Formula & Symmetry & System & Functional & Remark & Result & measured \\
\hline
Mo₂NbZrS₈ & P6̄m2 & - & HSE06+D3(BJ) & - & DOS within ~0.4 eV of EF 0.220 states/eV per atom & - \\
Al₁₀NiCo₃Ti₂ & Amm2 & - & AM05 & - & DOS within ~0.4 eV of EF 0.465 states/eV per atom & - \\
Pb₄Ge₇C₅ & Pm & - & SOGGA & - & DOS within ~0.4 eV of EF 0.286 states/eV per atom & - \\
AgGe2Te3 & C2/c & - & DFT-PBEsol & - & DOS within ~0.4 eV of EF 0.421 states/eV per atom; E − E(Immm ordering) 4.354 meV per atom & - \\
MoWB4 & R3m & - & DFT-PBEsol & - & DOS within ~0.4 eV of EF 0.285 states/eV per atom; E_rel (reference: R3̄m ordering, 14% unlike pairs) -0.400 meV per atom & - \\
Al₆CoGe₂ & P6̄2m & P6̄2m configuration, 50% heteroatomic pairs & LAK & - & DOS within ~0.4 eV of EF 0.226 states/eV per atom & - \\
InPt₂U & I4/mmm & +1% (001) biaxial strain & OFR2 & - & DOS within ~0.4 eV of EF 1.205 states/eV per atom; largest atomic spin magnetic moment 1.851 Bohr magnetons & - \\
W₃TaS₅Te₃ & P3m1 & -2.25% biaxial strain in (0001), no Poisson relaxation & r2SCAN+D3(BJ) & - & DOS within ~0.4 eV of EF 0.223 states/eV per atom; total energy per atom referenced to zero strain 16.82 meV per atom; average in-plane stress (tensile positive) -5.960 GPa & - \\
Pd₂WTiSi₂ & P2₁/m & - & DFT-r2SCAN & - & DOS within ~0.4 eV of EF 0.527 states/eV per atom & - \\
Fe4MnPdPt4Ni2 & P4mm & - & DFT-HSE06 & - & DOS within ~0.4 eV of EF 0.358 states/eV per atom; spin polarization ratio near the Fermi energy -39.34 %; largest atomic spin magnetic moment 4.237 Bohr magnetons & - \\
Cu₂SrBaSi₂ & P6̄m2 & - & DFT-r2SCAN & - & DOS within ~0.4 eV of EF 0.595 states/eV per atom & - \\
Mo3ReS6Te2 & Imm2 & - & r2SCAN+D3(BJ) & - & DOS within ~0.4 eV of EF 0.278 states/eV per atom & - \\
MoCrSb4 & Cm & - & DFT-PBEsol & - & DOS within ~0.4 eV of EF 0.534 states/eV per atom; largest atomic spin magnetic moment 1.812 Bohr magnetons & - \\
V₂NiS₄ & C2/m & - & DFT (LDA) & - & DOS within ~0.4 eV of EF 0.676 states/eV per atom & - \\
IrO2 & Pa-3 & +3% biaxial strain in the (001) plane, other dimensions held & DFT-r2SCAN & - & DOS within ~0.4 eV of EF 0.653 states/eV per atom; total energy per atom referenced to zero strain 37.06 meV per atom; average in-plane stress (tensile positive) 19.19 GPa & - \\
Ca3Re2O7 & I4/mmm & - & DFT (LDA) & - & DOS within ~0.4 eV of EF 0.382 states/eV per atom & - \\
Sn₂Pd₃Ni₅Sr₄Ge₆ & Fmm2 & - & DFT-HSE06 & - & DOS within ~0.4 eV of EF 0.444 states/eV per atom & - \\
BeMnSeTe & P3m1 & - & DFT-PBEsol & - & DOS within ~0.4 eV of EF 0.531 states/eV per atom; spin polarization ratio near the Fermi energy -68.25 %; largest atomic spin magnetic moment 4.227 Bohr magnetons & - \\
Mn12Si5 & R32 & - & WC & - & DOS within ~0.4 eV of EF 1.081 states/eV per atom; spin polarization ratio near the Fermi energy -1.20 %; largest atomic spin magnetic moment 2.469 Bohr magnetons & - \\
TaNbVWTe8 & Cm & +1.5% biaxial strain in the (100) plane & rVV10 & - & DOS within ~0.4 eV of EF 0.578 states/eV per atom; spin polarization ratio near the Fermi energy -9.21 %; largest atomic spin magnetic moment 1.271 Bohr magnetons; total energy per atom referenced to zero strain 4.411 meV per atom; average in-plane stress (tensile positive) 1.613 GPa & - \\
PtCo₂SiGe & Amm2 & P = 4 GPa & DFT-PBEsol & - & DOS within ~0.4 eV of EF 0.793 states/eV per atom; largest atomic spin magnetic moment 0.848 Bohr magnetons & - \\
Ti₆ZrC₂N₅ & Cm & uniaxial strain ∥ [010]: -1% & SOGGA & - & DOS within ~0.4 eV of EF 0.340 states/eV per atom & - \\
Ni₉GeSb₂ & P4/mmm & under uniaxial strain of -3% in the [001] direction, other dimensions fixed & DFT-r2SCAN & - & DOS within ~0.4 eV of EF 0.649 states/eV per atom; total energy per atom referenced to zero strain 10.08 meV per atom; axial stress under uniaxial loading (tensile positive) -9.178 GPa & - \\
GaMg₂ & P6̄2c & P = 4 GPa & AM05 & doubtful: the cell's symmetry or starting geometry may have kept it from a lower structure & DOS within ~0.4 eV of EF 0.330 states/eV per atom & - \\
In₂Rh & Fddd & - & DFT-r2SCAN & - & DOS within ~0.4 eV of EF 0.478 states/eV per atom & - \\
La4FeCuCo2Ge8 & Cm & -1.5% biaxial strain in the (001) plane & DFT-HSE06 & - & DOS within ~0.4 eV of EF 0.297 states/eV per atom; total energy per atom referenced to zero strain 4.755 meV per atom; average in-plane stress (tensile positive) -2.730 GPa & - \\
SnCo₆TeSe & I4mm & FM state & DFT-PBEsol & - & DOS within ~0.4 eV of EF 1.292 states/eV per atom; spin polarization ratio near the Fermi energy -29.34 % & - \\
Au₃Mo₄O₁₂ & Im3̄ & lattice fixed to that of Mo₄Cu₃O₁₂ & BEEF-vdW & - & DOS within ~0.4 eV of EF 0.297 states/eV per atom & - \\
AuAg₃Sb₄Te₄ & P1̄ & P1̄ configuration, 50% heteroatomic pairs & HSE12s & - & DOS within ~0.4 eV of EF 0.237 states/eV per atom & - \\
MnAl & P4/mmm & +2.4% (001) biaxial strain & DFT-r2SCAN & not the ground state & DOS within ~0.4 eV of EF 1.184 states/eV per atom; largest atomic spin magnetic moment 2.795 Bohr magnetons & unstrained MnAl (τ, P4/mmm): ordered moment = 1.94 μB (for Mn) \\
Sn₄Ni₅Co₃ & P3m1 & - & DFT-r2SCAN & - & DOS within ~0.4 eV of EF 0.614 states/eV per atom; spin polarization ratio near the Fermi energy -32.94 %; largest atomic spin magnetic moment 1.600 Bohr magnetons & - \\
InAlCu₄Sc₆ & Pmmm & - & GAM & - & DOS within ~0.4 eV of EF 0.897 states/eV per atom & - \\